r²SCAN run on SrZnO2 (P3121) finished: bulk modulus B = 102 GPa
r²SCAN run on MnBO3 (C2/c) finished: bulk modulus B = 159 GPa